With HSE06+D3(BJ), we obtain for HfSnPtSe6 [P3m1] a calculated min. direct gap of 1.654 eV.
With evGW0@r²SCAN, we obtain for scheelite CaWO4 (-3% [001] uniaxial strain) a calculated min. direct gap of 6.577 eV.